Al substituting for Ir at the Σ3 (112)[1-10] symmetric tilt grain boundary in IrAl with the CsCl structure, substituting on the most open Ir site, one antisite atom per 0.88 nm² by r2SCAN (remark: not checked against measurements) -> energy of the segregated solute minus that of the solute on a substitutional site in bulk IrAl 0.11 eV